Calculated properties

According to r²SCAN shifted to the HSE06 gap, TlAgSrF6 [P42nm] has a n(0) of 1.57, a high-frequency dielectric constant ε∞ of 2.46, an index of refraction n for 589 nm light of 1.60, an optical anisotropy Δn in the long-wavelength limit of 0.010, a double refraction for 589 nm light of 0.001 and an Abbe number of 17.
According to r²SCAN+rVV10 shifted to the HSE06 gap, tetragonal MnGaAlSe4 [I-4] has a n(0) of 2.44, a high-frequency dielectric constant ε∞ of 5.93, an index of refraction n for 589 nm light of 2.58, an optical anisotropy Δn in the long-wavelength limit of 0.010, a double refraction for 589 nm light of 0.012 and an Abbe number of 12.
At the r²SCAN+rVV10 shifted to the HSE06 gap level, orthorhombic K2P2S6 [Immm] shows a n(0) of 2.11, a high-frequency dielectric constant ε∞ of 4.44, an index of refraction n for 589 nm light of 2.21, an optical anisotropy Δn in the long-wavelength limit of 0.208, a double refraction for 589 nm light of 0.259 and a direct absorption edge (α = 1 μm⁻¹) of 2.91 eV.
At the r²SCAN shifted to the HSE06 gap level, cubic Ba2TmRuO6 [Fm-3m] (remark: 4f levels left out) shows a n(0) of 2.27, a high-frequency dielectric constant ε∞ of 5.14, an index of refraction n for 589 nm light of 2.42, a direct absorption edge (α = 1 μm⁻¹) of 2.89 eV, a theoretical blueshift of the absorption onset from the bandgap of 0.71 eV and a direct absorption edge (α = 10 μm⁻¹) of 2.98 eV.